Calculated properties

Within r2SCAN meta-GGA, BeCN2 in I-42d is found to have a percent change of axes for 1 percent of volume (a) of 0.53 and a percent change of axes for 1 percent of volume (c) of -0.05.